Simulation summary

We ran r2SCAN on a Ga atom (bonded to 4 O at 1.78 to 1.90 Å) in a-InGaZnO4 (cooling rate 270 K/ps) (undefected host, quenched structure no. 8) (remark: such values missed their lab check; a learned potential made the glass) and found that its quadrupole interaction constant C_Q of the ⁷¹Ga nucleus is 24.8 MHz and its electric-field-gradient (EFG) asymmetry η is 0.75. We ran HSE06 on r2SCAN geometries on a Ga atom (bonded to 4 O; 3.77 Å from the defect) at interstitial H (charge +1; as a hydroxyl; nearest metals Zn at 2.3 Å, Zn at 2.4 Å, Zn at 2.5 Å, Zn at 2.8 Å and Zn at 3.2 Å) in a-Ga-Zn-O (cation ratio Ga:Zn = 1:1) (remark: such values missed their lab check; a learned potential made the glass) and found that its quadrupole interaction constant C_Q of the ⁷¹Ga nucleus is 18.0 MHz. When a Ga atom (bonded to 4 O; 3.80 Å from the defect) at an O vacancy holding one H (charge -1; as H on metal; the missing O was bonded to 4 Ga; nearest metals Ga at 1.9 Å, Ga at 2.1 Å, Ga at 2.2 Å, Ga at 2.3 Å and Ga at 3.2 Å) in amorphous Ga2O3 is calculated with LAK on r2SCAN geometries (remark: such values missed their lab check; a learned potential made the glass; metals trap two of the electrons, and in HSE06 such forms are almost never as stable as charge +1), the quadrupole interaction constant C_Q of the ⁷¹Ga nucleus is -18.2 MHz. We ran HSE06 on r2SCAN geometries on a Ga atom (bonded to 4 O; 3.70 Å from the defect) at interstitial H (charge -1; as H on metal; nearest metals Ga at 1.7 Å, In at 1.9 Å, In at 3.0 Å, Ga at 3.0 Å and In at 3.2 Å) in amorphous InGaZnO_x (In/Ga/Zn molar ratio 2/1/2) (remark: such values missed their lab check; a learned potential made the glass; usually not the lowest form at this charge) and found that its quadrupole interaction constant C_Q of the ⁷¹Ga nucleus is 21.5 MHz. We ran r2SCAN on a Ga atom (bonded to 4 O; 2.91 Å from the defect) at interstitial H (charge -1; as a hydroxyl; nearest metals Ga at 2.4 Å, Zn at 2.6 Å, Zn at 2.6 Å, In at 2.8 Å and Ga at 2.9 Å) in amorphous InGaZnO_x (In/Ga/Zn molar ratio 2/2/1) (remark: such values missed their lab check; a learned potential made the glass; it may ionize in a larger cell; metals trap two of the electrons, and in HSE06 such forms are almost never as stable as charge +1) and found that its quadrupole interaction constant C_Q of the ⁷¹Ga nucleus is 3.3 MHz and its electric-field-gradient (EFG) asymmetry η is 0.79. When a Ga atom (bonded to 4 O; 2.90 Å from the defect) at an O vacancy holding two H (charge 0; as two H on metals; the missing O was bonded to 2 Ga and 2 Zn; nearest metals Zn at 1.8 Å, Ga at 2.0 Å, Ga at 2.1 Å, Zn at 2.3 Å and Ga at 3.3 Å) in a-Ga-Zn-O (cation ratio Ga:Zn = 5:1) is calculated with HSE06 on r2SCAN geometries (remark: such values missed their lab check; a learned potential made the glass), the quadrupole interaction constant C_Q of the ⁷¹Ga nucleus is 12.0 MHz. When a Ga atom (bonded to 5 O; 3.26 Å from the defect) at interstitial H (charge +1; as a hydroxyl; nearest metals In at 2.5 Å, In at 2.7 Å, Zn at 2.8 Å, In at 2.9 Å and In at 3.0 Å) in amorphous InGaZnO_x (In/Ga/Zn molar ratio 5/1/3) is calculated with r2SCAN (remark: such values missed their lab check; a learned potential made the glass), the quadrupole interaction constant C_Q of the ⁷¹Ga nucleus is -25.7 MHz and the electric-field-gradient (EFG) asymmetry η is 0.26. We ran HSE06 on r2SCAN geometries on a Ga atom (neighbours O at 1.87, 1.91 and 1.92 Å; H at 1.62 Å; nearest metal Zn at 2.88 Å; 1.62 Å from the defect) at an O vacancy holding one H (charge +1; as H on metal; the missing O was bonded to 1 Ga and 3 Zn; nearest metals Ga at 1.7 Å, Zn at 2.1 Å, Zn at 2.1 Å, Zn at 2.3 Å and Ga at 3.0 Å) in amorphous In-Ga-Zn oxide (In:Ga:Zn = 1:3:2) (remark: such values missed their lab check; a learned potential made the glass) and found that its quadrupole interaction constant C_Q of the ⁷¹Ga nucleus is -9.7 MHz and its electric-field-gradient (EFG) asymmetry η is 0.79. When a Ga atom (bonded to 4 O at 1.83 to 1.91 Å) in a-In-Ga-O (cation ratio In:Ga = 3:1) (undefected host, quenched structure no. 1) is calculated with r2SCAN with semicore states (remark: such values missed their lab check; a learned potential made the glass), the quadrupole interaction constant C_Q of the ⁷¹Ga nucleus is 14.8 MHz. When a Ga atom (bonded to 4 O at 1.81 to 1.90 Å) in amorphous InGaZnO_x (In/Ga/Zn molar ratio 1/1/2) (undefected host, quenched structure no. 3) is calculated with HSE06 on r2SCAN geometries (remark: such values missed their lab check; a learned potential made the glass), the quadrupole interaction constant C_Q of the ⁷¹Ga nucleus is 31.5 MHz. We ran LAK on r2SCAN geometries on a Ga atom (bonded to 4 O; 2.53 Å from the defect) at interstitial H (charge -1; as a hydroxyl; nearest metals Ga at 2.5 Å, Ga at 2.6 Å, In at 2.8 Å, Ga at 3.1 Å and Ga at 3.1 Å) in amorphous InGaZnO_x (In/Ga/Zn molar ratio 2/1/1) (remark: such values missed their lab check; a learned potential made the glass; it may ionize in a larger cell; metals trap two of the electrons, and in HSE06 such forms are almost never as stable as charge +1; includes a lasting rearrangement of the glass) and found that its quadrupole interaction constant C_Q of the ⁷¹Ga nucleus is 26.1 MHz. When a Ga atom (bonded to 4 O; 3.18 Å from the defect) at interstitial H (charge -1; as a hydroxyl; nearest metals In at 2.6 Å, In at 2.7 Å, Ga at 2.9 Å, Ga at 3.0 Å and Ga at 3.2 Å) in a-In-Ga-O (cation ratio In:Ga = 1:2) is calculated with LAK on r2SCAN geometries (remark: such values missed their lab check; a learned potential made the glass; metals trap two of the electrons, and in HSE06 such forms are almost never as stable as charge +1; includes a lasting rearrangement of the glass), the quadrupole interaction constant C_Q of the ⁷¹Ga nucleus is 14.9 MHz.